Simulation summary

crystal, case, theory, remark, average cation charge from Bader analysis in cation layer 1 [e], average cation charge from Bader analysis in cation layer 2 [e], average cation charge from Bader analysis in cation layer 3 [e], average cation charge from Bader analysis in cation layer 4 [e], average cation charge from Bader analysis in cation layer 5 [e], average cation charge from Bader analysis in cation layer 6 [e]
a shorted capacitor of polar (Pca21) Hf0.5Zr0.5O2 (001) between Mo(110) electrodes, "8 cation planes thick, ordered alloy, bcc Mo strained to fit the film, abrupt single-domain model, polarization counted from cubic fluorite, with V in place of all the outermost cations and 1/2 O added for each outermost cation at its top interface, polarized away from the top interface, planes counted from the interface that the polarization points away from", r²SCAN+rVV10, not checked against measurements, 2.01, 2.66, 2.67, 2.67, 2.67, 2.67